DFT results

InGaAlPTe₃ (Cm, no. 8) / DFT-LDA / energy of mixing from Ga2AlPTe3 and In2AlPTe3 in the Cm structure: 0.284 meV/atom